With DFT (r2SCAN), we obtain for VSe (Cmcm, no. 63) a maximum local spin moment of 2.481 μB. With PET-OMat-S (machine-learned potential), we obtain for Au6InSb (Pmm2, no. 25) (remark: doubtful: the cell and its end members may not have kept one structure) an energy of mixing ΔE_mix (reference states: Au3In and Au3Sb, both in space group Pmmn) of 2.654 meV per atom. Calculations on CuAgCdGeTe4 (C2, no. 5) with hybrid DFT (HSE06) yield a calculated band gap Eg of 0.57 eV. With DFT (r2SCAN), we obtain for a neutral Mg vacancy (V_{Mg}) in MgY2Ga2 (P4/mbm, no. 127) (30-atom cell, from the pure elements) an E_form of 2.09 eV. With hybrid DFT (HSE06), we obtain for a neutral W antisite on the Ti site (W_{Ti}) (site 1 of 2) in WTi3O8 (P2/m, no. 10) (24-atom cell) (remark: doubtful: the cells may differ in a second way, such as a distortion that only some of them made, so their differences needn't come from the stated change) a DOS within ~0.4 eV of EF of 0.236 states/eV per atom. With DFT-PBEsol, we obtain for Rh3BSn (I4/mcm, no. 140) (remark: without LO-TO splitting) an ω_max(Γ) of 659 cm^-1. With hybrid DFT (HSE06), we obtain for the Hf3C2(11-20) surface (R-3m, no. 166) (8.2 Å film) a work function Φ of 3.20 eV. Calculations on the PdCu3Ga3(0001) surface (P63/m, no. 176) (6.3 Å film) with DFT (r2SCAN) yield a nearest-neighbor distance averaged over all atoms of 2.566 Å, a distance between the top and bottom atomic planes of the slab of 4.512 Å and a shortest nearest-neighbor distance of 2.549 Å. With r²SCAN+D3(BJ)-ATM, we obtain for the (100) surface of GaTaO4 (I41md) (9.8 Å film) a γ_surf of 1.33 J/m². With DFT-PBEsol, we obtain for the Ge3Si2C(11-20) surface (P3m1, no. 156) (5.6 Å film) a γ_surf of 0.76 J/m². Measurements on GeS2 (amorphous, glass) find an optical gap of 3.2 eV (approximate). Calculations on GeS2 (Fdd2, no. 43) with r²SCANh yield a calculated maximum bandgap in the neighbourhood of the Fermi energy of 3.505 eV and a calculated energy gap between occupied and unoccupied states of 3.505 eV. Calculations on Sc incorporated on the Ti sublattice (Sc_{Ti}) in TiS (P-6m2, no. 187) (1 in 18) with GFN1-xTB (tight binding) yield a DOS within ~0.4 eV of EF of 2.570 states/eV per atom. Calculations on P incorporated on the O sublattice (P_{O}) (site 4 of 4) in K2ZnSi2O6 (C2221, no. 20) (1 in 24) with RS-DDH yield a calculated energy gap between occupied and unoccupied states of 3.894 eV, a net magnetic moment of the simulation cell (spin only) of 1 μB and a maximum local spin moment of 0.414 μB. Calculations on Sr3Ga3N5 (P-1) with DD-r²SCANH yield a calculated maximum bandgap in the neighbourhood of the Fermi energy of 3.011 eV and a calculated energy gap between occupied and unoccupied states of 3.011 eV. Calculations on Zr incorporated on the Ce sublattice (Zr_{Ce}) in CeCoGe3 (I4mm, no. 107) (1 in 5) with hybrid DFT (HSE06) (remark: doubtful: the cells may be in different spin or electronic states, so their differences needn't come from the stated change) yield a DOS within ~0.4 eV of EF of 0.494 states/eV per atom. Calculations on a neutral As antisite on the Ga site (As_{Ga}) (site 2 of 3) in ordered In0.625Ga0.375As0.625Sb0.375 (Cm, no. 8) (48-atom cell) with hybrid DFT (HSE06) yield a calculated energy gap between occupied and unoccupied states of 0.063 eV. Calculations on the half-Heusler NaCdAs(1 1 0) surface (4.6 Å film) with DFT-PBEsol yield an ionization energy of 3.42 eV. Calculations on Cu2ZrSe3 (P21/m, no. 11) with r²SCAN+D3(BJ) (remark: doubtful) yield an orientationally averaged effective hole mass (harmonic average) of 0.766 mₑ. With hybrid DFT (HSE06), we obtain for the Cd2HgSSe2(1 0 0) surface (I-4m2, no. 119) (6.4 Å film) an ionization energy of 6.03 eV. Calculations on ordered CdS0.1Se0.5Te0.4 (P1, no. 1) with DFT (r2SCAN) yield an a-axis length of 4.441 Å, a b lattice parameter of 7.689 Å and a unit cell dimension c of 18.30 Å. Calculations on the ordered Ga0.2Al0.8P0.8As0.2(0 1 0) surface (Cm, no. 8) (7.8 Å film) with DFT (r2SCAN) yield an EA of 4.20 eV. With DFT (r2SCAN), we obtain for Ir4Pb3Ge (Pmm2, no. 25) a ρ_calc of 15.28 g cm⁻³, a nearest-neighbor distance averaged over all atoms of 2.650 Å, an a-axis length of 4.006 Å, a b lattice parameter of 5.732 Å, a unit cell dimension c of 6.926 Å and a mean Ge–neighbor distance (6 nearest neighbors) of 2.591 Å. With hybrid DFT (HSE06), we obtain for a neutral Zr vacancy (V_{Zr}) in ZrMoSi4C6 (Pmm2, no. 25) (48-atom cell) a DOS within ~0.4 eV of EF of 0.137 states/eV per atom. Calculations on In incorporated on the Ga sublattice (In_{Ga}) in Pd5GaP (P4/mmm, no. 123) (1 in 4) with optB88-vdW yield a DOS within ~0.4 eV of EF of 0.195 states/eV per atom.